1. tetragonal MnCuCo4Sn2 (P4/mmm), under biaxial strain of +1.5% in the (001) plane: WC net spin moment 0.7 Bohr magnetons per atom
2. trigonal RhPt6Ag3 (P3m1): AM05 net spin moment 0.0 Bohr magnetons per atom